DFT results

formula & symmetry & method & result \\
\hline
monoclinic K$_{3}$LiNp$_{2}$Te$_{6}$ & C2/m, No. 12 & r²SCAN+rVV10 & VBM-referenced center of mass of the occupied Te 5s partial DOS -9.68 eV; tellurium 5p occupation number per atom 4.7; VBM-referenced center of mass of the occupied Te 5p partial DOS -1.25 eV \\
monoclinic SiTa$_{2}$Te$_{4}$ & P2$_{1}$/c, No. 14 & r²SCAN+rVV10 & VBM-referenced center of mass of the occupied Te 5p partial DOS -3.57 eV \\
triclinic InSe$_{8}$V$_{6}$ & P-1, No. 2 & DFT (r2SCAN) & VBM-referenced center of mass of the occupied Se 4p partial DOS -3.55 eV \\
tetragonal Cu$_{2}$GePbS$_{4}$ & I-42m, No. 121 & DFT (r2SCAN) & VBM-referenced center of mass of the occupied Ge 4s partial DOS -10.99 eV; germanium 4p occupation number per atom 2.2; sulfur 3p occupation number per atom 4.7; VBM-referenced center of mass of the occupied S 3p partial DOS -3.92 eV \\
MnInBr3 & Pnma & r²SCAN+U+rVV10 & VBM-referenced center of mass of the occupied Br 4p partial DOS -2.88 eV \\
Li2CuPuCl8 & P-1 & r²SCAN+U+rVV10 & VBM-referenced center of mass of the occupied Cl 3p partial DOS -1.74 eV \\
tetragonal AgGaGeSe$_{4}$ & I-4, No. 82 & r²SCAN+rVV10 & VBM-referenced center of mass of the occupied Ge 4s partial DOS -9.45 eV; germanium 4p occupation number per atom 2.2; selenium 4p occupation number per atom 4.5; VBM-referenced center of mass of the occupied Se 4p partial DOS -2.48 eV \\
cubic rubidium hexachlorostannate(IV) (Rb$_{2}$SnCl$_{6}$) & Fm-3m, No. 225 & r²SCAN+rVV10 & VBM-referenced center of mass of the occupied Cl 3p partial DOS -1.27 eV \\
cubic Cs$_{3}$S$_{3}$Sb & P2$_{1}$3, No. 198 & r²SCAN+rVV10 & VBM-referenced center of mass of the occupied S 3p partial DOS -1.19 eV \\
monoclinic Al$_{2}$Cu$_{2}$Se$_{3}$Te & C2, No. 5 & DFT (r2SCAN) & VBM-referenced center of mass of the occupied Te 5p partial DOS -3.12 eV; selenium 4p occupation number per atom 4.7; VBM-referenced center of mass of the occupied Se 4p partial DOS -3.90 eV \\
BaSn3I8 & R-3m & r²SCAN+rVV10 & VBM-referenced center of mass of the occupied I 5p partial DOS -1.93 eV \\
tetragonal Ce$_{2}$MnRaS$_{5}$ & I4/mcm, No. 140 & DFT (r2SCAN) & VBM-referenced center of mass of the occupied S 3p partial DOS -3.18 eV \\
monoclinic AsBaS$_{2}$ & P2$_{1}$/c, No. 14 & r²SCAN+rVV10 & VBM-referenced center of mass of the occupied S 3p partial DOS -2.56 eV \\
cerium vanadium iodide (CeVI$_{6}$) & P-31m, trigonal & r²SCAN+U+rVV10 & VBM-referenced center of mass of the occupied I 5p partial DOS -1.81 eV \\
orthorhombic K$_{2}$LuNaP$_{2}$ & Ibam, No. 72 & r²SCAN+rVV10 & VBM-referenced center of mass of the occupied P 3p partial DOS -1.14 eV \\
monoclinic Br$_{5}$HgSnTl & C2/c, No. 15 & r²SCAN+rVV10 & VBM-referenced center of mass of the occupied Sn 5s partial DOS -5.01 eV; tin 5p occupation number per atom 1.4; bromine 4p occupation number per atom 5.4; VBM-referenced center of mass of the occupied Br 4p partial DOS -2.38 eV \\